Calculated properties

Within TASK on r²SCAN geometries, 4H-SiC:Zn (P63mc, [Zn] = 1.3×10²¹ cm⁻³, 2.78% of C sites) (neutral dopant in a periodic supercell, hexagonal site with 4 Si neighbors, undoped r2SCAN lattice parameters, 3m site symmetry, without SOC) (remark: not checked against measurements; another form is close in energy, and other methods may prefer it) is found to have a Zn-projected weight of the conduction-band edge of 5.0 % and an Ec(minority spin) − Ec(majority spin) of 0.006 eV.